With r2SCAN+SOC, we obtain for neutral antisite Zr on the Cu sublattice (Zr_Cu) in tetragonal Al2CuZr (space group P4/mmm, No. 123) (32-atom cell, chemical potentials of the pure elements) (remark: doubtful: it includes the strain energy of another functional's geometry) an E_f of 0.7 eV.
Calculations on neutral antisite Ta on the In sublattice (Ta_In) in monoclinic In2NbTa2S6 (space group C2, No. 5) (33-atom cell, chemical potentials of the pure elements) with PBEsol yield an E_f of 3.0 eV.
With r2SCAN+SOC, we obtain for a neutral Au vacancy (V_Au) in orthorhombic Zn3AuBa2 (space group Fmmm, No. 69) (36-atom cell, chemical potentials of the pure elements) (remark: doubtful: it includes the strain energy of another functional's geometry) an E_f of 1.8 eV.
With LDA, we obtain for a neutral Mo-on-Nb antisite (site 1 of 2) in TaNb2MoCo12 (space group I4mm) (32-atom cell, from the pure elements) (remark: doubtful: it includes the strain energy of another functional's geometry) an E_f of 0.7 eV.
With SG4, we obtain for a neutral Bi-on-La antisite in LaBiO3 (space group R-3) (30-atom cell, from the pure elements) (remark: doubtful: it includes the strain energy of another functional's geometry) an E_f of 5.6 eV.
With PBEsol, we obtain for a neutral Fe vacancy (next to 6 Co and 2 Ni) in Fe4Co3Ni (space group Pmmm) (32-atom cell, from the pure elements) an E_f of 1.5 eV.
With vdW-DF3-opt2, we obtain for the neutral Sr self-interstitial (Sr_i) in monoclinic Pd7Sr3Si2 (space group C2/m, No. 12) (36-atom cell, chemical potentials of the pure elements) (remark: doubtful: it includes the strain energy of another functional's geometry) an E_f of 4.5 eV.
Calculations on a neutral Sr vacancy (V_Sr) in rhombohedral IrSr6Ba8 (space group R-3, No. 148) (30-atom cell, chemical potentials of the pure elements) with r²SCAN yield an E_f of 1.0 eV.
With r2SCAN+D3(BJ), we obtain for a neutral Te vacancy (V_Te) (site 2 of 2) in rhombohedral Sr4Te3 (space group R-3m, No. 166) (28-site supercell, μ_Sr at the Sr-rich limit) an E_f of 0.6 eV.
Calculations on a neutral Ni vacancy (site 3 of 3) in Ni3Si (space group I4/mmm) (32-atom cell, Ni-rich) with r2SCAN+rVV10 (remark: doubtful: it includes the strain energy of another functional's geometry) yield an E_f of 1.1 eV.
Calculations on a neutral H interstitial in NiAs-type AlP (space group P63/mmc) (48-atom cell, P-rich) with LDA (remark: doubtful: it includes the strain energy of another functional's geometry) yield an E_f of 0.6 eV.
With PBEsol, we obtain for a neutral S vacancy (V_S) (5-fold site) in triclinic bismuth sulphide (space group P-1, No. 2) (30-site supercell, μ_S at the S-rich limit) an E_f of 1.9 eV.
Calculations on a neutral N vacancy (site 4 of 5) in Sc2GaAl2N5 (space group R3m) (40-atom cell, from the pure elements) with LDA (remark: doubtful: it includes the strain energy of another functional's geometry) yield an E_f of 4.6 eV.
With HSE06, we obtain for a neutral Mg vacancy in MgHgSeTe (space group Pmm2) (32-atom cell, from the pure elements) (remark: doubtful: it includes the strain energy of another functional's geometry) an E_f of 4.7 eV.
With PBEsol, we obtain for a neutral N interstitial defect (N_i) in trigonal Zn3Co2Hf3 (space group P31m, No. 157) (24-atom cell, chemical potentials of the pure elements) an E_f of -0.8 eV.
Calculations on neutral antisite Ti on the vanadium sublattice (Ti_V) in rhombohedral AlVTi5C3 (space group R3m, No. 160) (40-atom cell, chemical potentials of the pure elements) with r²SCAN (remark: doubtful) yield an E_f of -0.9 eV.